Relaxed structures from a DFT study of the reaction Te (adatom) + Si (top layer) → Te (top layer) + Si (adatom) (incorporation of an adatom) on clean Si(001)-2×1, strained by +3.0% in its plane

They can include metastable forms and reference structures, such as a clean host or a free molecule. Learned potentials proposed many of the starting structures, and made any amorphous part.

A slab (H32Si112Te), relaxed in r2SCAN+rVV10 with the first 64 atoms held:
145
Lattice="15.836 0 0 0 15.836 0 0 0 22.5" pbc="T T F"
H 1.98 0.826 6
H 5.939 0.826 6
H 9.898 0.826 6
H 13.857 0.826 6
H 1.98 3.134 6
H 5.939 3.134 6
H 9.898 3.134 6
H 13.857 3.134 6
H 1.98 4.785 6
H 5.939 4.785 6
H 9.898 4.785 6
H 13.857 4.785 6
H 1.98 7.093 6
H 5.939 7.093 6
H 9.898 7.093 6
H 13.857 7.093 6
H 1.98 8.743 6
H 5.939 8.743 6
H 9.898 8.743 6
H 13.857 8.743 6
H 1.98 11.052 6
H 5.939 11.052 6
H 9.898 11.052 6
H 13.857 11.052 6
H 1.98 12.703 6
H 5.939 12.703 6
H 9.898 12.703 6
H 13.857 12.703 6
H 1.98 15.011 6
H 5.939 15.011 6
H 9.898 15.011 6
H 13.857 15.011 6
Si 1.98 1.98 6.943
Si 5.939 1.98 6.943
Si 9.898 1.98 6.943
Si 13.857 1.98 6.943
Si 1.98 5.939 6.943
Si 5.939 5.939 6.943
Si 9.898 5.939 6.943
Si 13.857 5.939 6.943
Si 1.98 9.898 6.943
Si 5.939 9.898 6.943
Si 9.898 9.898 6.943
Si 13.857 9.898 6.943
Si 1.98 13.857 6.943
Si 5.939 13.857 6.943
Si 9.898 13.857 6.943
Si 13.857 13.857 6.943
Si 0 1.98 8.273
Si 3.959 1.98 8.273
Si 7.918 1.98 8.273
Si 11.877 1.98 8.273
Si 0 5.939 8.273
Si 3.959 5.939 8.273
Si 7.918 5.939 8.273
Si 11.877 5.939 8.273
Si 0 9.898 8.273
Si 3.959 9.898 8.273
Si 7.918 9.898 8.273
Si 11.877 9.898 8.273
Si 0 13.857 8.273
Si 3.959 13.857 8.273
Si 7.918 13.857 8.273
Si 11.877 13.857 8.273
Si 4.016 0 9.593
Si 7.899 0.001 9.599
Si 11.929 0 9.598
Si 15.822 -0.001 9.601
Si 3.973 3.962 9.597
Si 7.878 3.957 9.614
Si 11.888 3.956 9.61
Si 15.782 3.962 9.589
Si 4.013 7.919 9.593
Si 7.899 7.919 9.598
Si 11.934 7.919 9.598
Si 15.818 7.918 9.604
Si 3.977 11.878 9.604
Si 7.871 11.874 9.604
Si 11.896 11.875 9.6
Si 15.779 11.877 9.594
Si 2.012 0.001 10.82
Si 1.947 3.963 10.818
Si 2.01 7.92 10.821
Si 9.922 7.915 10.817
Si 1.948 11.879 10.821
Si 9.882 11.859 10.835
Si 9.92 15.832 10.824
Si 9.881 3.948 10.874
Si 5.957 0.005 11.027
Si 13.88 0.004 11.026
Si 5.912 3.963 11.024
Si 13.84 3.972 11.015
Si 5.957 7.922 11.026
Si 13.877 7.92 11.038
Si 5.92 11.884 11.038
Si 13.833 11.875 11.027
Si 1.979 1.983 12.101
Si 1.973 5.941 12.105
Si 9.904 5.956 12.115
Si 1.974 9.899 12.106
Si 9.901 9.875 12.112
Si 1.979 13.858 12.106
Si 9.877 13.853 12.091
Si 9.876 1.942 12.152
Si 5.923 1.988 12.405
Si 13.881 1.997 12.387
Si 5.92 5.947 12.408
Si 13.844 5.937 12.419
Si 5.922 9.895 12.416
Si 13.846 9.903 12.42
Si 5.944 13.869 12.423
Si 13.862 13.857 12.409
Si 8.051 5.792 13.542
Si 3.827 1.887 13.615
Si 11.799 1.94 13.604
Si 8.008 2.013 13.618
Si 0.131 2.084 13.615
Si 0.118 5.842 13.619
Si 3.823 6.039 13.624
Si 11.739 6.049 13.64
Si 3.822 9.803 13.625
Si 11.741 9.775 13.636
Si 0.12 10 13.622
Si 8.056 10.033 13.554
Si 0.127 13.758 13.623
Si 8.068 13.807 13.605
Si 11.737 13.88 13.587
Si 3.833 13.958 13.621
Si 0.999 0.004 14.331
Si 2.946 3.961 14.333
Si 10.842 3.979 14.303
Si 0.995 7.92 14.334
Si 10.829 11.832 14.312
Si 2.945 11.884 14.333
Si 8.589 -0.001 14.746
Si 11.112 0.001 14.786
Si 8.615 3.936 14.9
Si 8.607 11.892 14.923
Si 3.225 0.006 14.965
Si 0.72 3.963 14.975
Si 3.22 7.921 14.974
Si 0.719 11.878 14.985
Te 8.574 7.911 15.054
Si 11.305 7.913 15.143
Si 9.824 0.755 16.548

A slab (H32Si112Te), relaxed in r2SCAN+rVV10 with the first 64 atoms held:
145
Lattice="15.836 0 0 0 15.836 0 0 0 22.5" pbc="T T F"
H 1.98 0.826 6
H 5.939 0.826 6
H 9.898 0.826 6
H 13.857 0.826 6
H 1.98 3.134 6
H 5.939 3.134 6
H 9.898 3.134 6
H 13.857 3.134 6
H 1.98 4.785 6
H 5.939 4.785 6
H 9.898 4.785 6
H 13.857 4.785 6
H 1.98 7.093 6
H 5.939 7.093 6
H 9.898 7.093 6
H 13.857 7.093 6
H 1.98 8.743 6
H 5.939 8.743 6
H 9.898 8.743 6
H 13.857 8.743 6
H 1.98 11.052 6
H 5.939 11.052 6
H 9.898 11.052 6
H 13.857 11.052 6
H 1.98 12.703 6
H 5.939 12.703 6
H 9.898 12.703 6
H 13.857 12.703 6
H 1.98 15.011 6
H 5.939 15.011 6
H 9.898 15.011 6
H 13.857 15.011 6
Si 1.98 1.98 6.943
Si 5.939 1.98 6.943
Si 9.898 1.98 6.943
Si 13.857 1.98 6.943
Si 1.98 5.939 6.943
Si 5.939 5.939 6.943
Si 9.898 5.939 6.943
Si 13.857 5.939 6.943
Si 1.98 9.898 6.943
Si 5.939 9.898 6.943
Si 9.898 9.898 6.943
Si 13.857 9.898 6.943
Si 1.98 13.857 6.943
Si 5.939 13.857 6.943
Si 9.898 13.857 6.943
Si 13.857 13.857 6.943
Si 0 1.98 8.273
Si 3.959 1.98 8.273
Si 7.918 1.98 8.273
Si 11.877 1.98 8.273
Si 0 5.939 8.273
Si 3.959 5.939 8.273
Si 7.918 5.939 8.273
Si 11.877 5.939 8.273
Si 0 9.898 8.273
Si 3.959 9.898 8.273
Si 7.918 9.898 8.273
Si 11.877 9.898 8.273
Si 0 13.857 8.273
Si 3.959 13.857 8.273
Si 7.918 13.857 8.273
Si 11.877 13.857 8.273
Si 4.022 0 9.592
Si 7.907 0 9.603
Si 15.826 -0.001 9.6
Si 15.8 3.95 9.579
Si 3.948 3.967 9.616
Si 7.86 3.968 9.617
Si 11.861 3.952 9.593
Si 4.003 7.911 9.608
Si 7.887 7.921 9.604
Si 11.928 7.918 9.595
Si 15.833 7.919 9.596
Si 3.991 11.888 9.587
Si 7.885 11.867 9.621
Si 11.882 11.874 9.608
Si 15.802 11.882 9.585
Si 11.937 15.834 9.596
Si 2.018 0.021 10.814
Si 9.917 7.927 10.817
Si 1.976 11.91 10.804
Si 9.934 15.833 10.826
Si 13.834 3.868 10.935
Si 1.927 4.017 10.876
Si 9.863 3.998 10.878
Si 1.997 7.934 10.852
Si 9.888 11.825 10.897
Si 5.967 0.003 11.031
Si 5.891 3.966 11.035
Si 5.946 7.921 11.043
Si 13.887 7.897 11.005
Si 5.917 11.882 11.026
Si 13.845 11.896 10.986
Si 13.885 15.816 11.027
Si 1.981 1.999 12.1
Si 9.903 1.984 12.121
Si 2.007 9.946 12.074
Si 1.994 13.883 12.099
Si 9.914 13.851 12.123
Si 1.906 6.002 12.217
Si 9.86 6.015 12.159
Si 9.906 9.815 12.208
Si 13.858 5.819 12.261
Si 5.924 1.98 12.415
Si 13.86 1.951 12.405
Si 5.876 5.936 12.43
Si 5.908 9.916 12.413
Si 13.916 9.92 12.358
Si 13.871 13.846 12.418
Si 5.935 13.861 12.416
Si 11.819 5.911 13.508
Si 0.18 10.063 13.523
Si 11.764 1.848 13.632
Si 3.824 1.89 13.622
Si 0.126 2.036 13.605
Si 8.032 2.058 13.622
Si 7.985 5.903 13.612
Si 3.813 9.791 13.638
Si 8.003 9.931 13.621
Si 11.847 9.894 13.642
Si 0.141 13.757 13.618
Si 8.043 13.772 13.625
Si 3.836 13.964 13.626
Si 11.77 13.98 13.636
Si 15.8 5.757 13.665
Si 3.782 6.092 13.697
Si 10.877 3.904 14.331
Si 2.948 3.976 14.318
Si 2.957 11.879 14.311
Si 1.019 15.816 14.323
Si 8.945 15.834 14.345
Si 12.793 7.854 14.396
Si 10.885 11.93 14.356
Si 0.802 8.098 14.678
Si 0.728 3.897 14.944
Si 8.65 3.984 14.882
Si 8.653 11.85 14.903
Si 3.243 0.008 14.99
Si 11.175 -0.001 15.017
Si 0.729 11.885 14.96
Si 3.194 7.962 15.12
Te 8.057 7.913 15.199
Si 14.762 7.064 15.486

A slab (H32Si112Te), relaxed in r2SCAN+rVV10 with the first 64 atoms held:
145
Lattice="15.836 0 0 0 15.836 0 0 0 22.5" pbc="T T F"
H 1.98 0.826 6
H 5.939 0.826 6
H 9.898 0.826 6
H 13.857 0.826 6
H 1.98 3.134 6
H 5.939 3.134 6
H 9.898 3.134 6
H 13.857 3.134 6
H 1.98 4.785 6
H 5.939 4.785 6
H 9.898 4.785 6
H 13.857 4.785 6
H 1.98 7.093 6
H 5.939 7.093 6
H 9.898 7.093 6
H 13.857 7.093 6
H 1.98 8.743 6
H 5.939 8.743 6
H 9.898 8.743 6
H 13.857 8.743 6
H 1.98 11.052 6
H 5.939 11.052 6
H 9.898 11.052 6
H 13.857 11.052 6
H 1.98 12.703 6
H 5.939 12.703 6
H 9.898 12.703 6
H 13.857 12.703 6
H 1.98 15.011 6
H 5.939 15.011 6
H 9.898 15.011 6
H 13.857 15.011 6
Si 1.98 1.98 6.943
Si 5.939 1.98 6.943
Si 9.898 1.98 6.943
Si 13.857 1.98 6.943
Si 1.98 5.939 6.943
Si 5.939 5.939 6.943
Si 9.898 5.939 6.943
Si 13.857 5.939 6.943
Si 1.98 9.898 6.943
Si 5.939 9.898 6.943
Si 9.898 9.898 6.943
Si 13.857 9.898 6.943
Si 1.98 13.857 6.943
Si 5.939 13.857 6.943
Si 9.898 13.857 6.943
Si 13.857 13.857 6.943
Si 0 1.98 8.273
Si 3.959 1.98 8.273
Si 7.918 1.98 8.273
Si 11.877 1.98 8.273
Si 0 5.939 8.273
Si 3.959 5.939 8.273
Si 7.918 5.939 8.273
Si 11.877 5.939 8.273
Si 0 9.898 8.273
Si 3.959 9.898 8.273
Si 7.918 9.898 8.273
Si 11.877 9.898 8.273
Si 0 13.857 8.273
Si 3.959 13.857 8.273
Si 7.918 13.857 8.273
Si 11.877 13.857 8.273
Si 3.973 3.954 9.594
Si 7.89 3.969 9.622
Si 11.88 3.967 9.615
Si 15.781 3.957 9.594
Si 4.007 7.918 9.591
Si 7.879 7.911 9.587
Si 11.924 7.918 9.599
Si 15.824 7.917 9.595
Si 3.971 11.883 9.592
Si 7.867 11.877 9.603
Si 11.88 11.876 9.607
Si 15.797 11.888 9.572
Si 4.023 15.833 9.596
Si 7.918 15.829 9.615
Si 11.929 15.832 9.608
Si 15.82 15.833 9.609
Si 1.95 3.955 10.819
Si 2.007 7.921 10.824
Si 9.894 7.912 10.802
Si 1.951 11.883 10.816
Si 2.017 15.834 10.82
Si 9.889 4.015 10.909
Si 9.861 11.845 10.863
Si 9.939 15.805 10.867
Si 5.912 3.945 11.017
Si 13.833 3.949 11.021
Si 5.943 7.921 11.021
Si 13.886 7.927 11.017
Si 5.903 11.887 11.012
Si 13.861 11.918 10.975
Si 5.969 15.821 11.034
Si 13.876 15.831 11.047
Si 1.984 1.977 12.105
Si 9.924 1.984 12.133
Si 1.977 5.936 12.102
Si 9.803 9.831 12.105
Si 1.974 9.905 12.104
Si 1.987 13.856 12.106
Si 9.89 6.033 12.205
Si 9.912 13.816 12.171
Si 13.923 9.961 12.324
Si 5.93 1.967 12.408
Si 13.863 1.977 12.428
Si 5.902 5.922 12.383
Si 13.88 5.932 12.394
Si 5.917 9.918 12.382
Si 5.95 13.844 12.425
Si 13.869 13.84 12.435
Si 11.774 9.886 13.38
Si 3.832 1.875 13.626
Si 11.768 1.86 13.65
Si 8.039 1.989 13.603
Si 0.135 2.074 13.624
Si 0.13 5.836 13.614
Si 3.824 6.035 13.616
Si 7.964 5.954 13.612
Si 3.832 9.81 13.609
Si 0.126 10.019 13.622
Si 7.98 9.986 13.599
Si 0.141 13.753 13.627
Si 3.84 13.951 13.625
Si 11.813 6.024 13.655
Si 8.042 13.682 13.669
Si 11.77 13.876 13.677
Si 2.951 3.954 14.328
Si 0.985 7.928 14.311
Si 2.946 11.881 14.333
Si 8.934 15.746 14.338
Si 1.015 15.832 14.336
Si 10.976 3.953 14.415
Si 10.942 11.806 14.624
Si 8.737 3.979 14.667
Si 12.312 8.071 14.847
Si 3.213 7.927 14.944
Si 0.727 3.957 14.977
Si 0.72 11.882 15.005
Si 3.241 15.83 14.985
Si 11.157 15.794 14.954
Si 8.548 11.787 15.088
Te 7.869 7.957 15.179
Si 11.365 9.829 15.863

A slab (H32Si112Te), relaxed in r2SCAN+rVV10 with the first 64 atoms held:
145
Lattice="15.836 0 0 0 15.836 0 0 0 22.5" pbc="T T F"
H 1.98 0.826 6
H 5.939 0.826 6
H 9.898 0.826 6
H 13.857 0.826 6
H 1.98 3.134 6
H 5.939 3.134 6
H 9.898 3.134 6
H 13.857 3.134 6
H 1.98 4.785 6
H 5.939 4.785 6
H 9.898 4.785 6
H 13.857 4.785 6
H 1.98 7.093 6
H 5.939 7.093 6
H 9.898 7.093 6
H 13.857 7.093 6
H 1.98 8.743 6
H 5.939 8.743 6
H 9.898 8.743 6
H 13.857 8.743 6
H 1.98 11.052 6
H 5.939 11.052 6
H 9.898 11.052 6
H 13.857 11.052 6
H 1.98 12.703 6
H 5.939 12.703 6
H 9.898 12.703 6
H 13.857 12.703 6
H 1.98 15.011 6
H 5.939 15.011 6
H 9.898 15.011 6
H 13.857 15.011 6
Si 1.98 1.98 6.943
Si 5.939 1.98 6.943
Si 9.898 1.98 6.943
Si 13.857 1.98 6.943
Si 1.98 5.939 6.943
Si 5.939 5.939 6.943
Si 9.898 5.939 6.943
Si 13.857 5.939 6.943
Si 1.98 9.898 6.943
Si 5.939 9.898 6.943
Si 9.898 9.898 6.943
Si 13.857 9.898 6.943
Si 1.98 13.857 6.943
Si 5.939 13.857 6.943
Si 9.898 13.857 6.943
Si 13.857 13.857 6.943
Si 0 1.98 8.273
Si 3.959 1.98 8.273
Si 7.918 1.98 8.273
Si 11.877 1.98 8.273
Si 0 5.939 8.273
Si 3.959 5.939 8.273
Si 7.918 5.939 8.273
Si 11.877 5.939 8.273
Si 0 9.898 8.273
Si 3.959 9.898 8.273
Si 7.918 9.898 8.273
Si 11.877 9.898 8.273
Si 0 13.857 8.273
Si 3.959 13.857 8.273
Si 7.918 13.857 8.273
Si 11.877 13.857 8.273
Si 4.013 -0.001 9.594
Si 3.974 3.959 9.602
Si 7.89 3.968 9.62
Si 11.893 3.963 9.608
Si 15.77 3.962 9.604
Si -0.001 7.907 9.583
Si 4.01 7.917 9.588
Si 7.892 7.917 9.592
Si 11.922 7.917 9.595
Si 3.973 11.879 9.597
Si 7.865 11.877 9.599
Si 11.891 11.879 9.594
Si 15.796 11.888 9.574
Si 7.917 15.829 9.618
Si 11.918 15.831 9.615
Si 15.805 15.831 9.615
Si 1.945 3.955 10.822
Si 2.011 7.917 10.82
Si 9.904 7.94 10.823
Si 1.949 11.88 10.817
Si 9.872 11.887 10.829
Si 2.007 15.832 10.82
Si 9.901 3.986 10.88
Si 9.93 15.803 10.883
Si 5.919 3.952 11.031
Si 5.949 7.926 11.014
Si 13.897 7.896 10.984
Si 5.908 11.886 11.024
Si 13.858 11.906 10.977
Si 5.957 15.825 11.024
Si 13.82 3.961 11.052
Si 13.858 15.815 11.064
Si 1.974 1.975 12.105
Si 9.916 1.978 12.14
Si 1.972 5.937 12.102
Si 9.924 5.998 12.142
Si 1.972 9.899 12.1
Si 9.843 9.911 12.084
Si 1.972 13.855 12.109
Si 9.908 13.818 12.184
Si 13.926 9.905 12.261
Si 5.92 1.965 12.409
Si 13.85 1.973 12.436
Si 5.894 5.948 12.397
Si 13.854 5.96 12.435
Si 5.905 9.899 12.396
Si 5.933 13.856 12.422
Si 13.827 13.817 12.46
Si 11.834 9.895 13.367
Si 8.022 5.871 13.537
Si 8.019 10.119 13.537
Si 3.821 1.873 13.625
Si 8.025 1.978 13.6
Si 0.126 2.07 13.625
Si 0.126 5.84 13.626
Si 3.809 6.044 13.631
Si 3.816 9.804 13.617
Si 0.109 9.999 13.602
Si 0.118 13.743 13.624
Si 8.015 13.693 13.647
Si 3.826 13.953 13.622
Si 11.754 1.883 13.654
Si 11.752 6.06 13.695
Si 11.725 13.755 13.729
Si 2.946 3.954 14.332
Si 0.992 7.926 14.322
Si 2.935 11.88 14.331
Si 0.999 15.822 14.334
Si 8.895 15.751 14.349
Si 10.999 3.966 14.51
Si 8.722 3.947 14.693
Si 10.875 11.703 14.766
Si 11.159 8.124 14.853
Si 11.115 15.77 14.863
Si 0.722 3.954 14.978
Si 3.216 7.931 14.984
Te 8.482 7.966 15.043
Si 0.707 11.864 14.982
Si 3.225 15.829 14.983
Si 8.495 11.842 15.087
Si 12.233 10.026 15.743
